First-principles data

## WCrO6 (P4/mmm, No. 123), lattice parameters set to WMoO6 values
PBE results
average nearest-neighbor distance: 1.898 Å
mean bond length between the Cr site and its 6 nearest neighbours: 1.899 Å

## PbSi2CGe2 (P3m1, No. 156), lattice parameters set to SnSi2CGe2 values
PBE results
average nearest-neighbor distance: 2.226 Å
mean bond length between the Pb site and its 4 nearest neighbours: 2.650 Å

## GeSb2Te4, two-dimensional (2D) nanosheet
rev-vdW-DF2 results
average nearest-neighbor distance: 2.981 Å
distance between the outermost atomic planes: 11.15 Å
lattice constant a: 4.238 Å
average distance from the Te site to its first coordination shell: 3.040 Å

## SnGeSiN4 (Pm, No. 6), -3.6% biaxial (100) strain at constant perpendicular cell length
PBEsol results
average nearest-neighbor distance: 1.785 Å
shortest Si–X distance (X in the first shell): 1.693 Å
distance from Si to its farthest first-shell neighbor: 1.758 Å

## Y2NiAlO6 (R-3, No. 148), +2% biaxial (0001) strain at constant perpendicular cell length
PBEsol results
average nearest-neighbor distance: 1.985 Å
shortest Y–X distance (X in the first shell): 2.244 Å
distance from Y to its farthest first-shell neighbor: 2.244 Å

## Ni2GaAs (Pmc21), +4.5% shear strain between [010] and [001]
PBE results
average nearest-neighbor distance: 2.360 Å
shortest Ga–X distance (X in the first shell): 2.360 Å
distance from Ga to its farthest first-shell neighbor: 2.603 Å

## BiAs3Se2Te4 (Imm2), on the lattice of BiSb3Se2Te4
PBEsol results
average nearest-neighbor distance: 2.915 Å
mean bond length between the As site and its 6 nearest neighbours: 3.071 Å

## TiN (P63/mmc, No. 194), lattice parameters set to ZrN values
PBEsol results
average nearest-neighbor distance: 2.278 Å
mean bond length between the Ti site and its 6 nearest neighbours: 2.278 Å

## monoclinic LiBO2, uniaxial [001] strain of -2.25%, laterally clamped
PBEsol results
average nearest-neighbor distance: 1.493 Å
shortest Li–X distance (X in the first shell): 1.914 Å
distance from Li to its farthest first-shell neighbor: 1.968 Å

## HfRhGe (P-62m, No. 189), +2.25% biaxial (0001) strain at constant perpendicular cell length
r2SCAN results
average nearest-neighbor distance: 2.646 Å
shortest Ge–X distance (X in the first shell): 2.567 Å
distance from Ge to its farthest first-shell neighbor: 2.854 Å

## YbScSi2 (Amm2, No. 38), +1.5% biaxial (100) strain at constant perpendicular cell length
PBE results
average nearest-neighbor distance: 2.675 Å
shortest Si–X distance (X in the first shell): 2.436 Å
distance from Si to its farthest first-shell neighbor: 2.436 Å

## YSc2N3 (P-3m1, No. 164), uniaxial [1-100] strain of +1.6%, laterally clamped
PBE results
average nearest-neighbor distance: 2.317 Å
shortest Y–X distance (X in the first shell): 2.396 Å
distance from Y to its farthest first-shell neighbor: 2.406 Å

## TaNbC2 (P-6m2, No. 187), uniaxial [11-20] strain of +3%, laterally clamped
PBE results
average nearest-neighbor distance: 2.173 Å
shortest Nb–X distance (X in the first shell): 2.174 Å
distance from Nb to its farthest first-shell neighbor: 2.216 Å

## CoNi3Ge2Si2 (Pm), +3% uniaxial strain along [010], other dimensions held
PBEsol results
average nearest-neighbor distance: 2.302 Å
shortest Co–X distance (X in the first shell): 2.295 Å
distance from Co to its farthest first-shell neighbor: 2.864 Å

## InAlSb2 (P3m1), on the lattice of GaAlSb2
PBEsol results
average nearest-neighbor distance: 2.623 Å
mean bond length between the In site and its 4 nearest neighbours: 2.708 Å

## Mg2ZnCdO4 (P-4m2, No. 115), uniaxial [110] strain of +2%, laterally clamped
PBEsol results
average nearest-neighbor distance: 2.018 Å
shortest O–X distance (X in the first shell): 1.991 Å
distance from O to its farthest first-shell neighbor: 2.201 Å

## Ba3GeSe4 (P4/mmm, No. 123), lattice parameters set to Pb3GeSe4 values
r2SCAN results
average nearest-neighbor distance: 2.928 Å
mean bond length between the Ba site and its 6 nearest neighbours: 3.057 Å

## Fe7Co (P2/m), -3% uniaxial strain along [010], other dimensions held
PBEsol results
average nearest-neighbor distance: 2.369 Å
shortest Co–X distance (X in the first shell): 2.370 Å
distance from Co to its farthest first-shell neighbor: 2.420 Å

## LiAg (Cmcm, No. 63)
r2SCAN results
remark: doubtful
average nearest-neighbor distance: 2.691 Å
lattice parameter c: 4.593 Å

## AgCu2Al3 (P2/m), +1.5% shear strain between [100] and [010]
r2SCAN results
average nearest-neighbor distance: 2.601 Å
shortest Ag–X distance (X in the first shell): 2.634 Å
distance from Ag to its farthest first-shell neighbor: 2.841 Å

## Ni2B (I4/mcm, No. 140), lattice parameters set to Fe2B values
LDA results
average nearest-neighbor distance: 2.075 Å
mean bond length between the Ni site and its 15 nearest neighbours: 2.417 Å

## Ge2SiN4 (P21/m, No. 11), +3% biaxial (001) strain at constant perpendicular cell length
LDA results
average nearest-neighbor distance: 1.799 Å
shortest N–X distance (X in the first shell): 1.742 Å
distance from N to its farthest first-shell neighbor: 1.877 Å

## Hf2WMo3N6 (P3m1), -2.25% biaxial strain in the (0001) plane, other dimensions held
r2SCAN results
average nearest-neighbor distance: 2.170 Å
shortest W–X distance (X in the first shell): 2.165 Å
distance from W to its farthest first-shell neighbor: 2.168 Å

## NiAs-type MoN (P63/mmc, No. 194), shear strain of +3% between the [0001] and [11-20] directions
PBEsol results
average nearest-neighbor distance: 2.130 Å
shortest N–X distance (X in the first shell): 2.130 Å
distance from N to its farthest first-shell neighbor: 2.185 Å